DFT-PBEsol predicts that the (110) surface plane of tetragonal Y-Cu-Ga compound Y$_2$CuGa (P4/mmm, tetragonal) (7.3 Å film) has a computed energy band gap of 0.00 eV.
SOGGA11-X predicts that trigonal H$_2$SSr$_2$ (P$\bar{3}$m1, trigonal) has a computed energy band gap of 4.60 eV.
TASK predicts that a (110) film of FeSi (iron silicide) (about 14 Å thick) has a computed energy band gap of 0.00 eV.
DFT-HSE06 gives the (010) surface plane of orthorhombic Y-Pd-Au-Al compound Y$_2$PdAuAl$_4$ (Amm2, orthorhombic) (4.3 Å film) a computed energy band gap of 0.00 eV.
DFT-HSE06 predicts that the (11$\bar{2}$0) surface plane of rhombohedral Sc$_2$In$_2$S (scandium indium sulfide) (R$\bar{3}$m, rhombohedral) (3.5 Å film) has a computed energy band gap of 0.00 eV.
r²SCAN+rVV10 predicts that trigonal Rh-Co compound Rh$_2$Co (P$\bar{3}$m1, trigonal) has a computed energy band gap of 0.00 eV.
HISS gives a (100) film of MnNSiY (about 7 Å thick (on the ordered crystal's own axes), with Ni for the outermost Mn) a computed energy band gap of 0.00 eV.
DFT-r2SCAN gives orthorhombic ordered HgS$_{0.5}$Se$_{0.25}$Te$_{0.25}$ (Amm2, orthorhombic) a computed energy band gap of 0.00 eV.